Calculated properties

InGaZnO4 (amorphous, bare surface), Co atom (bonded to 7 C, and to Ga of the surface) of intact adsorbed CoCp(CO)2, surface coverage 0.86 nm⁻²
functional: r2SCAN ΔSCF on r2SCAN+rVV10 geometries
remark: its lab check passed, but had no case like this; one small patch, and a learned potential made the glass; its calibration, in a metal, may not carry over; a bond of the surface opens; less sure for a transition metal in a compound
Co 2p3/2 binding energy (referenced to the vacuum level of the adsorbate-free surface, calibrated to one measured line): 786.49 eV